Calculations on C3Cr2Ta2 [#166] with GGA-PBEsol yield a bulk modulus of 283 GPa.
Calculations on alpha-Co2O4Si with r²SCAN yield a bulk modulus of 152 GPa. Experimentally, Co2O4Si (Pnma) has a bulk modulus of 148.2 GPa (olivine, single crystal, 298 K, adiabatic, Hill average of single-crystal constants, resonance).
With r2SCAN+U+rVV10, we obtain for Na2NiO2 [#36] a bulk modulus of 86 GPa.
With r²SCAN, we obtain for K2Mo3O12Th [#15] a bulk modulus of 39 GPa.
Calculations on Mo3MnB4 [Pm] with r²SCAN yield a bulk modulus of 274 GPa.
Calculations on TiW5 [#65] with r²SCAN yield a bulk modulus of 279 GPa.
With r²SCAN, we obtain for ordered Mg0.8Cd0.2Se [#156] a bulk modulus of 50 GPa.
With r2SCAN+rVV10, we obtain for Ga8IrSc2 [#123] a bulk modulus of 100 GPa.